Relaxed structures from a DFT study of Be on Si's site at the C core of the basal 90° Shockley partial in SiC (P63mc)

They can include metastable forms and reference structures, such as a clean host or a free molecule. Learned potentials proposed many of the starting structures, and made any amorphous part.

The defect in the dipole's cell (BeC448Si447), relaxed in r2SCAN:
896
Lattice="19.5527 -20.1928 -1.5565 17.7566 20.1928 1.5522 0 0 12.3107" pbc="T T T"
Si 9.011 -2.367 -0.151
C 8.896 -5.495 -0.058
C 17.579 -17.965 -0.011
Si 19.37 -17.342 -0.005
C 19.455 -15.449 -0.007
Si 15.939 -14.796 -0.009
Si 21.244 -14.823 -0.007
C 15.97 -12.905 -0.01
C 21.284 -12.92 -0.01
Si 14.206 -12.276 -0.011
Si 19.513 -12.288 -0.009
Si 24.854 -12.31 -0.016
C 14.205 -10.402 -0.013
C 19.521 -10.396 -0.01
C 24.866 -10.397 -0.012
Si 12.43 -9.791 -0.014
Si 17.744 -9.766 -0.011
Si 23.085 -9.755 -0.011
Si 28.434 -9.761 -0.014
C 12.413 -7.916 -0.019
C 17.722 -7.873 -0.012
C 23.077 -7.844 -0.009
C 28.443 -7.831 -0.008
Si 8.885 -7.348 -0.032
Si 14.173 -7.286 -0.013
Si 19.491 -7.241 -0.01
Si 24.859 -7.198 -0.008
Si 30.235 -7.206 -0.016
C 14.133 -5.409 -0.01
C 19.437 -5.351 -0.01
C 24.83 -5.285 -0.004
C 30.262 -5.288 -0.02
Si 10.652 -4.891 -0.014
Si 5.416 -4.801 -0.016
Si 15.877 -4.75 -0.01
Si 21.202 -4.706 -0.011
Si 32.083 -4.689 -0.01
Si 26.619 -4.618 0.031
C 10.673 -3.057 -0.006
C 5.504 -2.915 -0.012
C 15.773 -2.858 -0.005
C 21.085 -2.81 -0.014
C 32.164 -2.784 -0.014
Si 13.988 -2.26 0.004
Si 3.799 -2.232 0.016
Si 19.265 -2.198 -0.01
Si 24.641 -2.115 0.011
Si 30.376 -2.108 -0.027
C 13.738 -0.374 -0.001
C 19.051 -0.313 -0.008
C 36.012 -0.303 -0.002
C 26.564 -2.683 0.091
C 4.069 -0.342 0.076
Si 5.962 0.249 0.144
Si 11.925 0.211 0.113
Si 27.169 0.538 0.371
C 8.086 -3.002 1.37
Si 25.077 0.535 1.402
C 20.231 -17.98 1.537
C 22.119 -15.465 1.534
C 16.806 -15.433 1.53
Si 18.585 -14.809 1.53
Si 23.92 -14.85 1.527
C 13.325 -12.883 1.529
C 18.623 -12.912 1.529
C 23.954 -12.937 1.525
Si 16.857 -12.282 1.528
Si 22.179 -12.295 1.528
C 11.549 -10.41 1.526
C 16.861 -10.399 1.527
C 22.191 -10.394 1.528
C 27.54 -10.408 1.525
Si 9.773 -9.806 1.524
Si 15.085 -9.778 1.527
Si 20.409 -9.762 1.529
Si 25.761 -9.754 1.527
C 9.766 -7.941 1.512
C 15.065 -7.895 1.525
C 20.392 -7.862 1.529
C 25.763 -7.831 1.53
Si 11.531 -7.326 1.527
Si 16.826 -7.258 1.527
Si 22.168 -7.225 1.529
Si 27.55 -7.188 1.535
C 11.512 -5.465 1.531
C 6.265 -5.445 1.518
C 16.774 -5.372 1.528
C 22.119 -5.33 1.53
C 27.558 -5.267 1.547
Si 8.038 -4.86 1.464
Si 13.243 -4.788 1.529
Si 18.528 -4.726 1.529
Si 23.893 -4.675 1.533
Si 29.386 -4.656 1.534
C 2.894 -2.868 1.545
C 13.167 -2.901 1.538
C 18.411 -2.833 1.529
C 23.775 -2.781 1.534
C 29.455 -2.759 1.534
Si 6.383 -2.333 1.538
Si 11.392 -2.295 1.541
Si 16.608 -2.218 1.535
Si 21.938 -2.174 1.53
Si 33.119 -2.174 1.529
C 16.375 -0.333 1.543
C 21.69 -0.292 1.527
C 33.361 -0.281 1.503
Si 19.89 0.328 1.534
Si 35.162 0.336 1.527
Si 29.926 0.395 1.525
C 8.937 2.113 1.468
C 14.372 2.171 1.539
C 19.722 2.221 1.537
C 24.909 2.387 1.55
Si 10.7 2.729 1.515
Si 16.146 2.818 1.538
Si 21.467 2.866 1.537
Si 31.857 2.894 1.546
C 5.248 4.698 1.542
C 10.688 4.651 1.528
C 16.063 4.709 1.538
C 21.394 4.75 1.543
C 31.92 4.78 1.545
Si 7.058 5.306 1.516
Si 12.461 5.308 1.537
Si 17.834 5.354 1.539
Si 23.145 5.405 1.55
Si 28.425 5.458 1.549
C 7.077 7.231 1.529
C 12.443 7.223 1.539
C 17.796 7.249 1.542
C 23.118 7.284 1.547
C 28.425 7.323 1.543
Si 10.654 7.851 1.537
Si 16.011 7.867 1.541
Si 21.341 7.889 1.544
Si 26.65 7.917 1.548
C 10.658 9.771 1.542
C 16.007 9.763 1.543
C 21.331 9.768 1.542
C 26.644 9.779 1.538
Si 14.229 10.401 1.544
Si 19.559 10.398 1.544
Si 24.868 10.387 1.541
C 14.253 12.308 1.547
C 19.576 12.289 1.545
C 24.869 12.257 1.537
Si 16.042 12.93 1.548
Si 21.352 12.904 1.544
C 21.397 14.786 1.546
Si 27.662 -2.092 1.608
C 11.093 -0.449 1.574
C 1.348 -0.316 1.554
Si 3.158 0.304 1.572
Si 14.546 0.279 1.566
C 3.352 2.195 1.557
C 30.082 2.288 1.559
Si 5.183 2.796 1.555
Si 26.661 2.992 1.602
C 26.664 4.847 1.573
C 16.098 14.824 1.551
Si 17.895 15.451 1.552
C 18.008 17.347 1.559
Si 16.258 17.995 1.555
C 28.155 -0.239 1.737
Be 9.421 0.335 1.653
C 6.758 -0.508 1.779
C 8.266 -0.521 2.548
Si 8.81 -2.304 2.921
Si 8.883 -7.337 3.046
C 8.88 -5.477 3.022
Si 24.682 -2.119 3.043
C 24.408 -0.236 2.999
C 30.82 -0.249 3.016
Si 22.552 0.361 3.045
Si 7.941 2.731 2.978
C 7.946 4.657 3.043
C 17.574 -17.964 3.069
Si 19.366 -17.341 3.074
C 19.452 -15.448 3.071
Si 15.949 -14.783 3.069
Si 21.241 -14.822 3.071
C 15.977 -12.898 3.068
C 21.282 -12.92 3.068
Si 14.209 -12.278 3.069
Si 19.512 -12.288 3.068
Si 24.854 -12.309 3.062
C 14.207 -10.405 3.067
C 19.521 -10.396 3.068
C 24.866 -10.397 3.066
Si 12.433 -9.796 3.064
Si 17.743 -9.768 3.067
Si 23.085 -9.755 3.067
Si 28.433 -9.76 3.066
C 12.42 -7.928 3.059
C 17.721 -7.875 3.066
C 23.077 -7.844 3.068
C 28.443 -7.83 3.075
Si 14.175 -7.286 3.062
Si 19.49 -7.242 3.067
Si 24.86 -7.199 3.069
Si 30.236 -7.206 3.077
C 14.136 -5.409 3.062
C 19.436 -5.352 3.068
C 24.832 -5.288 3.069
C 30.264 -5.289 3.085
Si 5.413 -4.811 3.068
Si 10.617 -4.827 3.051
Si 15.876 -4.748 3.067
Si 21.2 -4.708 3.068
Si 32.089 -4.697 3.076
Si 26.623 -4.62 3.076
C 5.502 -2.935 3.077
C 10.571 -2.941 3.06
C 15.771 -2.855 3.072
C 21.079 -2.815 3.067
C 32.184 -2.802 3.08
C 26.572 -2.688 3.078
Si 13.979 -2.251 3.078
Si 3.789 -2.243 3.085
Si 19.262 -2.199 3.069
Si 30.414 -2.112 3.071
C 13.69 -0.372 3.126
C 3.969 -0.346 3.118
C 19.039 -0.315 3.064
C 36.001 -0.302 3.078
Si 11.793 0.204 3.147
Si 0.505 0.321 3.096
Si 17.237 0.31 3.074
Si 32.564 0.36 3.054
C 6.062 2.137 3.082
C 11.651 2.11 3.076
C 17.065 2.203 3.073
C 22.352 2.247 3.078
C 32.71 2.255 3.078
C 27.525 2.377 3.148
Si 2.487 2.831 3.098
Si 13.438 2.776 3.08
Si 18.821 2.843 3.073
Si 24.069 2.93 3.099
Si 34.485 2.87 3.079
Si 29.276 2.999 3.094
C 13.373 4.676 3.076
C 18.738 4.73 3.077
C 24.029 4.802 3.1
C 29.299 4.851 3.083
Si 9.755 5.276 3.062
Si 15.152 5.332 3.079
Si 20.498 5.374 3.08
Si 25.781 5.446 3.107
Si 31.07 5.436 3.083
C 9.758 7.208 3.075
C 15.121 7.236 3.08
C 20.462 7.263 3.081
C 25.769 7.312 3.091
Si 7.978 7.863 3.072
Si 13.331 7.858 3.08
Si 18.682 7.878 3.08
Si 23.994 7.906 3.085
Si 29.31 7.919 3.083
C 13.332 9.766 3.083
C 18.673 9.766 3.081
C 23.984 9.773 3.08
Si 11.553 10.418 3.082
Si 16.899 10.399 3.082
Si 22.213 10.394 3.081
C 11.57 12.343 3.086
C 16.921 12.297 3.085
C 22.221 12.275 3.082
Si 18.702 12.919 3.085
Si 23.995 12.876 3.076
Si 13.368 12.951 3.085
C 18.758 14.809 3.089
C 13.413 14.851 3.087
Si 20.543 15.431 3.087
Si 15.224 15.467 3.089
C 15.33 17.366 3.091
Si 18.916 17.981 3.098
Si 5.767 0.244 3.157
Si 27.875 0.565 3.443
Si 8.31 0.211 4.308
C 8.057 -3.01 4.501
Si 29.97 0.54 4.474
C 8.783 2.087 4.52
C 20.229 -17.978 4.613
Si 22.036 -17.358 4.617
C 22.118 -15.463 4.61
C 16.804 -15.435 4.609
Si 18.584 -14.81 4.61
Si 23.918 -14.847 4.603
C 13.322 -12.89 4.608
C 18.623 -12.913 4.608
C 23.953 -12.936 4.602
Si 16.857 -12.282 4.608
Si 22.178 -12.294 4.606
C 11.55 -10.411 4.603
C 16.861 -10.398 4.607
C 22.191 -10.393 4.606
C 27.539 -10.408 4.603
Si 9.774 -9.808 4.598
Si 15.085 -9.776 4.605
Si 20.41 -9.761 4.606
Si 25.761 -9.753 4.605
C 9.767 -7.944 4.584
C 15.064 -7.893 4.603
C 20.394 -7.86 4.606
C 25.761 -7.829 4.609
Si 11.53 -7.324 4.588
Si 16.826 -7.258 4.605
Si 22.171 -7.222 4.607
Si 27.545 -7.178 4.614
C 6.259 -5.462 4.599
C 11.51 -5.461 4.58
C 16.774 -5.372 4.605
C 22.126 -5.325 4.607
C 27.535 -5.243 4.626
Si 8.022 -4.863 4.559
Si 13.25 -4.8 4.6
Si 18.528 -4.727 4.607
Si 23.904 -4.668 4.606
Si 29.34 -4.605 4.61
C 2.892 -2.864 4.625
C 13.183 -2.92 4.607
C 18.412 -2.834 4.608
C 23.809 -2.765 4.597
C 29.338 -2.63 4.606
Si 11.414 -2.367 4.618
Si 6.378 -2.293 4.616
Si 16.613 -2.218 4.609
Si 21.95 -2.172 4.599
Si 33.129 -2.175 4.611
C 1.356 -0.316 4.646
C 16.402 -0.332 4.613
C 21.69 -0.292 4.575
C 33.361 -0.282 4.609
Si 14.59 0.285 4.623
Si 19.888 0.328 4.594
Si 35.16 0.337 4.62
Si 25.117 0.387 4.598
C 3.363 2.191 4.643
C 14.394 2.178 4.612
C 19.717 2.22 4.611
C 24.956 2.286 4.631
C 30.14 2.391 4.622
Si 10.671 2.679 4.59
Si 5.198 2.786 4.634
Si 16.157 2.823 4.613
Si 21.46 2.866 4.613
Si 31.891 2.936 4.619
C 10.652 4.617 4.608
C 5.253 4.692 4.624
C 16.07 4.713 4.615
C 21.391 4.752 4.619
C 26.661 4.834 4.649
C 31.94 4.808 4.62
Si 7.06 5.303 4.595
Si 12.448 5.293 4.612
Si 17.838 5.356 4.617
Si 23.139 5.418 4.626
Si 28.425 5.447 4.632
C 7.078 7.229 4.61
C 12.435 7.214 4.616
C 17.799 7.251 4.619
C 23.114 7.292 4.624
C 28.425 7.316 4.623
Si 10.652 7.854 4.613
Si 16.013 7.869 4.618
Si 21.339 7.892 4.621
Si 26.651 7.915 4.626
C 10.658 9.773 4.62
C 16.007 9.765 4.62
C 21.328 9.769 4.62
C 26.644 9.776 4.616
Si 14.23 10.404 4.62
Si 19.558 10.398 4.621
Si 24.869 10.387 4.617
C 14.253 12.311 4.624
C 19.573 12.288 4.623
C 24.869 12.257 4.613
Si 16.042 12.93 4.624
Si 21.349 12.901 4.622
C 16.098 14.825 4.627
C 21.393 14.782 4.624
Si 17.894 15.452 4.628
C 18.006 17.35 4.635
Si 16.255 17.995 4.632
Si 27.38 -2.064 4.674
C 6.566 -0.399 4.716
Si 3.174 0.3 4.672
Si 26.667 2.973 4.675
C 11.017 -0.537 4.817
C 26.892 -0.232 4.798
C 9.479 -0.552 5.509
Si 8.974 -2.386 5.966
C 17.578 -17.965 6.145
C 19.454 -15.449 6.149
Si 15.939 -14.796 6.147
Si 21.243 -14.823 6.149
C 15.97 -12.905 6.146
C 21.283 -12.92 6.146
Si 14.206 -12.276 6.144
Si 19.513 -12.288 6.146
Si 24.853 -12.31 6.14
C 14.205 -10.403 6.143
C 19.521 -10.396 6.145
C 24.866 -10.398 6.144
Si 12.43 -9.792 6.141
Si 17.744 -9.766 6.144
Si 23.085 -9.755 6.145
Si 28.433 -9.76 6.142
C 12.414 -7.919 6.135
C 17.722 -7.874 6.143
C 23.077 -7.844 6.146
C 28.443 -7.831 6.148
Si 8.884 -7.353 6.121
Si 14.173 -7.285 6.141
Si 19.491 -7.241 6.145
Si 24.859 -7.198 6.148
Si 30.236 -7.206 6.14
C 8.892 -5.506 6.093
C 14.134 -5.408 6.142
C 19.438 -5.351 6.145
C 30.262 -5.288 6.136
Si 10.646 -4.889 6.132
Si 5.408 -4.812 6.135
Si 15.877 -4.75 6.144
Si 21.203 -4.706 6.145
Si 32.083 -4.689 6.145
C 10.654 -3.059 6.141
C 5.486 -2.929 6.139
C 15.777 -2.859 6.149
C 21.087 -2.811 6.141
C 32.165 -2.784 6.141
Si 13.993 -2.256 6.147
Si 19.268 -2.198 6.144
Si 30.376 -2.108 6.128
C 19.056 -0.313 6.145
C 24.231 -0.26 6.102
C 30.642 -0.216 6.08
Si 22.487 0.351 6.126
Si 32.497 0.371 6.127
C 11.687 2.12 6.132
C 22.343 2.247 6.149
Si 7.947 2.729 6.094
Si 13.463 2.794 6.142
C 7.954 4.651 6.134
Si 9.756 5.284 6.142
Si 19.37 -17.342 6.152
C 24.83 -5.285 6.152
Si 26.619 -4.618 6.187
C 26.564 -2.683 6.247
Si 3.787 -2.236 6.17
Si 24.641 -2.115 6.166
C 13.785 -0.368 6.167
C 4.037 -0.344 6.236
C 36.011 -0.304 6.154
Si 11.991 0.228 6.195
Si 0.498 0.323 6.173
Si 17.243 0.311 6.154
C 6.092 2.145 6.194
C 17.067 2.203 6.154
C 32.698 2.256 6.157
C 27.513 2.354 6.227
Si 18.823 2.841 6.153
Si 24.063 2.935 6.153
Si 29.267 2.947 6.176
Si 34.481 2.867 6.161
C 13.381 4.687 6.151
C 18.74 4.729 6.156
C 24.026 4.804 6.158
C 29.292 4.82 6.169
Si 15.159 5.338 6.152
Si 20.499 5.373 6.158
Si 25.781 5.443 6.181
Si 31.063 5.424 6.161
C 9.758 7.212 6.152
C 15.123 7.24 6.156
C 20.463 7.263 6.16
C 25.769 7.311 6.167
Si 7.977 7.864 6.15
Si 13.334 7.859 6.154
Si 18.683 7.879 6.159
Si 23.993 7.904 6.163
Si 29.31 7.919 6.16
C 13.334 9.765 6.158
C 18.673 9.766 6.16
C 23.984 9.771 6.157
Si 11.555 10.414 6.159
Si 16.899 10.399 6.16
Si 22.211 10.391 6.159
C 11.575 12.332 6.164
C 16.92 12.298 6.163
C 22.218 12.271 6.159
Si 13.37 12.948 6.165
Si 18.701 12.919 6.163
Si 23.992 12.868 6.154
C 13.419 14.848 6.169
C 18.755 14.81 6.166
Si 20.541 15.432 6.165
Si 15.227 15.466 6.168
C 15.337 17.364 6.172
Si 18.914 17.981 6.178
Si 5.904 0.25 6.285
Si 27.168 0.537 6.526
Si 9.41 0.215 7.321
C 8.071 -3.028 7.516
Si 8.031 -4.877 7.611
Si 25.076 0.535 7.558
C 8.972 2.102 7.572
C 20.231 -17.979 7.694
C 22.119 -15.465 7.69
C 16.806 -15.432 7.685
Si 23.92 -14.85 7.685
Si 18.584 -14.808 7.686
C 13.326 -12.883 7.684
C 18.623 -12.912 7.685
C 23.953 -12.938 7.681
Si 16.857 -12.282 7.683
Si 22.179 -12.295 7.684
C 11.549 -10.41 7.681
C 16.861 -10.399 7.682
C 22.191 -10.394 7.684
C 27.541 -10.409 7.68
Si 9.773 -9.807 7.679
Si 15.086 -9.778 7.681
Si 20.409 -9.762 7.684
Si 25.761 -9.754 7.682
C 9.766 -7.941 7.668
C 15.065 -7.895 7.679
C 20.392 -7.862 7.684
C 25.763 -7.831 7.686
Si 11.532 -7.329 7.678
Si 16.826 -7.258 7.682
Si 22.168 -7.225 7.685
Si 27.55 -7.188 7.691
C 6.259 -5.454 7.673
C 11.514 -5.468 7.678
C 16.775 -5.373 7.683
C 22.119 -5.33 7.685
C 27.558 -5.267 7.703
Si 13.247 -4.791 7.678
Si 18.53 -4.727 7.683
Si 23.893 -4.675 7.688
Si 29.386 -4.656 7.689
C 2.891 -2.87 7.704
C 13.174 -2.9 7.686
C 18.416 -2.834 7.684
C 23.775 -2.781 7.69
C 29.455 -2.758 7.69
Si 6.367 -2.36 7.677
Si 11.405 -2.316 7.665
Si 16.616 -2.217 7.687
Si 21.938 -2.174 7.685
Si 33.118 -2.174 7.685
C 11.157 -0.426 7.72
C 1.341 -0.316 7.714
C 16.398 -0.332 7.701
C 21.69 -0.292 7.682
C 33.361 -0.281 7.659
Si 3.145 0.304 7.732
Si 14.584 0.286 7.715
Si 19.891 0.329 7.69
Si 35.162 0.336 7.683
Si 29.926 0.395 7.68
C 3.352 2.195 7.716
C 14.384 2.178 7.694
C 19.723 2.221 7.692
C 30.082 2.288 7.714
C 24.909 2.387 7.705
Si 5.18 2.8 7.707
Si 10.754 2.763 7.658
Si 16.155 2.823 7.693
Si 21.467 2.866 7.692
Si 31.857 2.893 7.701
C 5.247 4.699 7.699
C 10.689 4.663 7.683
C 16.067 4.713 7.693
C 21.394 4.75 7.698
C 26.664 4.847 7.729
C 31.92 4.779 7.7
Si 7.056 5.307 7.671
Si 12.47 5.317 7.69
Si 17.837 5.356 7.695
Si 23.145 5.405 7.705
Si 28.425 5.458 7.704
C 7.078 7.229 7.688
C 12.444 7.227 7.694
C 17.798 7.251 7.697
C 23.118 7.284 7.702
C 28.425 7.323 7.698
Si 10.654 7.854 7.693
Si 16.013 7.87 7.696
Si 21.341 7.888 7.699
Si 26.651 7.916 7.703
C 10.658 9.772 7.698
C 16.007 9.765 7.699
C 21.329 9.766 7.698
C 26.644 9.778 7.694
Si 14.23 10.402 7.699
Si 19.558 10.397 7.699
Si 24.868 10.384 7.696
C 14.253 12.308 7.703
C 19.573 12.287 7.701
C 24.867 12.252 7.691
Si 16.042 12.929 7.703
Si 21.348 12.899 7.699
C 16.098 14.824 7.707
C 21.39 14.78 7.701
Si 17.894 15.45 7.707
C 18.007 17.346 7.715
Si 16.258 17.994 7.711
Si 27.661 -2.092 7.763
Si 26.661 2.992 7.757
C 6.724 -0.523 7.902
C 28.155 -0.239 7.893
C 8.241 -0.513 8.555
Si 8.815 -2.346 9.044
Si 7.945 2.718 9.134
C 17.574 -17.964 9.225
Si 19.366 -17.34 9.229
C 19.452 -15.447 9.226
Si 15.949 -14.782 9.225
Si 21.241 -14.822 9.226
C 15.977 -12.897 9.224
C 21.282 -12.92 9.223
Si 14.208 -12.278 9.224
Si 19.511 -12.288 9.224
Si 24.856 -12.312 9.217
C 14.207 -10.405 9.222
C 19.521 -10.396 9.223
C 24.868 -10.399 9.221
Si 12.433 -9.796 9.219
Si 17.743 -9.768 9.222
Si 23.086 -9.756 9.223
Si 28.433 -9.76 9.222
C 12.42 -7.927 9.214
C 17.721 -7.875 9.222
C 23.077 -7.845 9.223
C 28.443 -7.83 9.23
Si 8.884 -7.338 9.202
Si 14.176 -7.288 9.216
Si 19.49 -7.242 9.223
Si 24.86 -7.199 9.224
Si 30.236 -7.206 9.232
C 8.882 -5.473 9.177
C 14.138 -5.41 9.213
C 19.436 -5.352 9.224
C 24.832 -5.288 9.224
C 30.264 -5.289 9.241
Si 5.415 -4.814 9.223
Si 10.624 -4.839 9.193
Si 15.879 -4.749 9.22
Si 21.2 -4.708 9.224
Si 32.089 -4.697 9.231
Si 26.622 -4.62 9.231
C 5.506 -2.936 9.236
C 10.586 -2.943 9.197
C 15.777 -2.855 9.224
C 21.08 -2.815 9.223
C 32.184 -2.802 9.236
C 26.572 -2.687 9.234
Si 3.789 -2.248 9.243
Si 13.992 -2.25 9.222
Si 19.264 -2.199 9.225
Si 24.682 -2.119 9.199
Si 30.413 -2.112 9.227
C 19.043 -0.315 9.223
C 36 -0.302 9.235
C 24.408 -0.236 9.155
C 30.819 -0.249 9.171
Si 17.244 0.311 9.233
Si 22.552 0.361 9.202
Si 32.563 0.36 9.21
C 6.073 2.128 9.231
C 11.669 2.124 9.226
C 17.068 2.204 9.231
C 22.352 2.247 9.234
C 32.71 2.255 9.234
Si 13.46 2.788 9.234
Si 18.823 2.844 9.23
Si 34.485 2.87 9.235
Si 29.276 2.999 9.249
C 7.957 4.636 9.192
C 13.378 4.683 9.231
C 18.739 4.731 9.233
C 29.299 4.851 9.239
Si 9.761 5.278 9.221
Si 15.157 5.336 9.234
Si 20.499 5.375 9.236
Si 31.07 5.436 9.238
C 9.758 7.206 9.231
C 15.122 7.239 9.235
C 20.463 7.264 9.237
C 25.769 7.312 9.246
Si 7.978 7.862 9.229
Si 13.332 7.86 9.236
Si 18.683 7.879 9.236
Si 23.993 7.905 9.241
Si 29.31 7.918 9.238
C 13.332 9.766 9.239
C 18.673 9.766 9.238
C 23.984 9.772 9.236
Si 11.553 10.418 9.238
Si 16.899 10.399 9.238
Si 22.212 10.392 9.237
C 11.57 12.343 9.241
C 16.92 12.297 9.241
C 22.219 12.272 9.237
Si 18.701 12.918 9.241
Si 23.991 12.87 9.229
Si 13.368 12.951 9.241
C 18.756 14.808 9.245
C 13.413 14.851 9.242
Si 20.541 15.428 9.243
Si 15.224 15.467 9.245
C 15.33 17.366 9.247
C 13.717 -0.366 9.267
C 3.972 -0.35 9.275
Si 5.758 0.239 9.303
Si 11.873 0.235 9.267
Si 0.503 0.322 9.256
C 27.525 2.377 9.304
Si 2.487 2.832 9.256
Si 24.069 2.93 9.255
C 24.029 4.802 9.255
Si 25.781 5.446 9.262
Si 18.912 17.98 9.256
Si 27.875 0.565 9.599
Si 8.316 0.236 10.333
Si 29.969 0.54 10.629
C 9.767 -7.941 10.741
Si 11.531 -7.324 10.744
C 11.512 -5.456 10.735
Si 8.039 -4.854 10.718
C 8.085 -2.969 10.659
C 21.691 -0.292 10.732
C 8.808 2.063 10.685
Si 10.687 2.681 10.747
C 20.23 -17.978 10.767
Si 22.038 -17.358 10.772
C 22.119 -15.463 10.764
C 16.804 -15.434 10.764
Si 18.584 -14.81 10.766
Si 23.92 -14.85 10.759
C 13.322 -12.889 10.763
C 18.623 -12.913 10.764
C 23.953 -12.938 10.756
Si 16.857 -12.282 10.764
Si 22.179 -12.295 10.761
C 11.55 -10.409 10.759
C 16.86 -10.398 10.762
C 22.192 -10.394 10.761
C 27.54 -10.41 10.757
Si 9.774 -9.806 10.754
Si 15.085 -9.776 10.76
Si 20.41 -9.761 10.762
Si 25.762 -9.754 10.76
C 15.064 -7.892 10.758
C 20.394 -7.86 10.761
C 25.762 -7.829 10.764
Si 16.826 -7.258 10.76
Si 22.171 -7.223 10.762
Si 27.545 -7.179 10.769
C 6.271 -5.446 10.756
C 16.773 -5.372 10.761
C 22.126 -5.325 10.762
C 27.535 -5.243 10.781
Si 13.26 -4.813 10.754
Si 18.528 -4.727 10.762
Si 23.904 -4.668 10.761
Si 29.34 -4.605 10.766
C 2.896 -2.863 10.783
C 13.207 -2.929 10.756
C 18.411 -2.834 10.764
C 23.809 -2.765 10.753
C 29.338 -2.63 10.762
Si 11.449 -2.439 10.774
Si 6.387 -2.288 10.771
Si 16.611 -2.218 10.767
Si 21.949 -2.172 10.756
Si 33.129 -2.174 10.767
Si 27.38 -2.064 10.829
C 11.017 -0.567 10.846
C 6.622 -0.398 10.846
C 1.362 -0.316 10.802
C 16.397 -0.332 10.772
C 33.361 -0.282 10.765
Si 3.183 0.3 10.834
Si 14.585 0.286 10.782
Si 19.889 0.328 10.752
Si 35.159 0.337 10.776
Si 25.117 0.387 10.754
C 3.369 2.19 10.796
C 14.394 2.177 10.769
C 19.718 2.22 10.768
C 24.956 2.286 10.787
C 30.14 2.391 10.778
Si 5.206 2.782 10.797
Si 16.159 2.823 10.77
Si 21.46 2.866 10.77
Si 31.891 2.936 10.775
Si 26.667 2.973 10.831
C 10.655 4.613 10.763
C 5.256 4.687 10.777
C 16.07 4.712 10.771
C 21.392 4.752 10.775
C 26.661 4.834 10.804
C 31.94 4.809 10.776
Si 7.065 5.289 10.756
Si 12.45 5.293 10.769
Si 17.838 5.356 10.773
Si 23.139 5.418 10.782
Si 28.425 5.448 10.787
C 7.08 7.22 10.763
C 12.435 7.213 10.772
C 17.799 7.251 10.775
C 23.114 7.292 10.78
C 28.425 7.316 10.779
Si 10.652 7.852 10.771
Si 16.013 7.869 10.775
Si 21.339 7.892 10.777
Si 26.651 7.915 10.782
C 10.658 9.772 10.775
C 16.007 9.764 10.777
C 21.329 9.77 10.776
C 26.644 9.776 10.772
Si 14.23 10.404 10.777
Si 19.558 10.398 10.777
Si 24.869 10.387 10.773
C 14.253 12.311 10.779
C 19.574 12.288 10.779
C 24.869 12.259 10.769
Si 16.042 12.93 10.78
Si 21.349 12.901 10.777
C 16.098 14.825 10.783
C 21.394 14.782 10.78
Si 17.894 15.452 10.785
C 18.006 17.35 10.793
Si 16.254 17.995 10.789
C 26.892 -0.232 10.954
C 9.644 -0.692 11.206
C 30.642 -0.216 12.236
C 24.231 -0.26 12.257
Si 0.501 0.323 12.328
Si 17.236 0.31 12.312
Si 22.487 0.351 12.282
Si 32.496 0.371 12.282
C 6.1 2.141 12.349
C 11.67 2.092 12.28
C 17.064 2.202 12.311
C 22.344 2.247 12.304
C 32.698 2.257 12.313
Si 7.963 2.695 12.302
Si 13.453 2.78 12.299
Si 18.822 2.841 12.31
Si 24.064 2.935 12.308
Si 29.267 2.947 12.332
Si 34.481 2.868 12.316
C 7.958 4.637 12.286
C 13.374 4.677 12.307
C 18.739 4.728 12.312
C 24.026 4.804 12.313
C 29.292 4.82 12.325
Si 9.756 5.275 12.305
Si 15.154 5.332 12.309
Si 20.499 5.373 12.314
Si 25.781 5.444 12.336
Si 31.063 5.425 12.316
C 9.759 7.207 12.307
C 15.121 7.236 12.312
C 20.462 7.263 12.315
C 25.769 7.311 12.323
Si 7.978 7.861 12.305
Si 13.332 7.857 12.311
Si 18.682 7.878 12.315
Si 23.993 7.905 12.318
Si 29.31 7.92 12.315
C 13.334 9.763 12.313
C 18.673 9.766 12.316
C 23.985 9.773 12.313
Si 11.555 10.413 12.315
Si 16.899 10.399 12.316
Si 22.214 10.394 12.314
C 11.576 12.331 12.319
C 16.921 12.298 12.319
C 22.223 12.277 12.315
Si 13.37 12.948 12.32
Si 18.702 12.92 12.319
Si 23.998 12.874 12.31
C 13.419 14.848 12.324
C 18.757 14.81 12.322
Si 20.544 15.433 12.322
Si 15.227 15.466 12.324
C 15.336 17.364 12.328
Si 18.917 17.981 12.335
C 27.513 2.354 12.382
